Simulation summary

Crystal  Space group  System  Functional  Result
monoclinic Pb3Sn3Se2Te4  Cm, No. 8  neutral Pb_Te center (site 2 of 4), 36-atom simulation cell, with respect to the elemental phases  PET-OMAD-S (machine-learned potential)  defect formation energy 1.5 eV
Nb6Mo5Al  C2/m  neutral Mo vacancy (site 3 of 3), 24-atom cell  DFT (PBEsol)  DOS near EF (about ±0.4 eV) 0.725 states/eV per atom
Ge3Si3C8  R3m  -  PET-OMAD-S (machine-learned potential)  c44 146.9 GPa; Poisson's ratio from the Hill-averaged bulk and shear moduli 0.183; theoretical Vickers hardness (Hv, empirical model) 24.63 GPa
hexagonal Y3RhIn2Al3  P-62m, No. 189  -  HSE06 hybrid DFT  calculated bandgap energy 0.0 eV